Simulation summary

| formula | system | theory | remark | electron Schottky barrier height with polarization pointing away from the interface [eV] | electron injection barrier at the electrode to which the polarization points [eV] | hole barrier height for polarization directed away from the interface [eV] | p-type SBH (polarization into the interface) [eV] |
|---|---|---|---|---|---|---|---|
| shorted PbTiO3-based FeCAP (P4mm phase, (001) orientation) with Pt(001) electrodes | 17 cation planes thick, ending in PbO, at -1% biaxial strain, fcc Pt strained to fit the film, abrupt single-domain model | TASK on r²SCAN+rVV10 geometries | the same calculation in HSE06 missed its lab check | 1.71 | 1.15 | 0.86 | 1.41 |
| a shorted capacitor of wurtzite Al0.67Sc0.33N (0001) between Al-ended CoAl(001) electrodes | 8 cation planes thick, ordered alloy with zigzag chains of the rarer cation, CsCl-type CoAl strained to fit the film, abrupt single-domain model | PBEsol on r²SCAN+rVV10 geometries | the same calculation in HSE06 missed its lab check; sensitive to spin | 0.43 | 1.23 | 2.47 | 1.67 |
| short-circuited W(110)/Hf0.5Zr0.5O2(001)/W(110) capacitor with a polar Pca2_1 film | 8 cation planes thick, ordered alloy, at +1% biaxial strain, bcc W strained to fit the film, abrupt single-domain model, polarization counted from cubic fluorite | PBEsol on r²SCAN+rVV10 geometries | the same calculation in HSE06 missed its lab check | 1.35 | 1.61 | 2.68 | 2.41 |
| short-circuited Rh(111)/HfO2(001)/Rh(111) capacitor with a polar Pca2_1 film | 8 cation planes thick, fcc Rh strained to fit the film, abrupt single-domain model, polarization counted from cubic fluorite | RPBE on r²SCAN+rVV10 geometries | the same calculation in HSE06 missed its lab check; the electrode is strained by up to 5.8% | 2.37 | 2.75 | 2.24 | 1.85 |
| shorted LaNiO3(001)/BaTiO3(001)/LaNiO3(001) MFM stack (tetragonal P4mm ferroelectric, NiO2 electrode termination) | 17 cation planes thick, ending in BaO, cubic perovskite LaNiO3 strained to fit the film, abrupt single-domain model | HSE06 band edges on the r²SCAN+rVV10 line-up | this method missed its lab check; sensitive to spin; a band edge is near the Fermi level in r2SCAN+rVV10, so carriers may spill into the film | 2.48 | 1.72 | 0.83 | 1.59 |
| shorted SrRuO3(001)/PbTiO3(001)/SrRuO3(001) MFM stack (tetragonal P4mm ferroelectric, SrO electrode termination) | 17 cation planes thick, ending in TiO2, at -1% biaxial strain, cubic perovskite SrRuO3 strained to fit the film, abrupt single-domain model | PBEsol on r²SCAN+rVV10 geometries | the same calculation in HSE06 missed its lab check; sensitive to spin; carriers spilled into the film in r2SCAN+rVV10, so barriers and fields reflect a pinned band edge, not the interface | 1.20 | -0.28 | 0.37 | 1.85 |
| short-circuited Ru(0001)/wurtzite Al0.67Sc0.33N(0001)/Ru(0001) capacitor | 8 cation planes thick, ordered alloy with zigzag chains of the rarer cation, hcp Ru strained to fit the film, abrupt single-domain model | r²SCAN+rVV10 | the same calculation in HSE06 missed its lab check | 1.45 | 1.74 | 1.89 | 1.60 |
| short-circuited RuO2(100)/ZrO2(001)/RuO2(100) capacitor with a polar Pca2_1 film and O-terminated electrodes | 8 cation planes thick, rutile RuO2 strained to fit the film, abrupt single-domain model, polarization counted from cubic fluorite, polarity named as it started | RPBE on r²SCAN+rVV10 geometries | the same calculation in HSE06 missed its lab check; the film's middle turned into the tetragonal phase; an electrode reconstructed; sensitive to spin | 2.42 | 2.48 | 1.74 | 1.68 |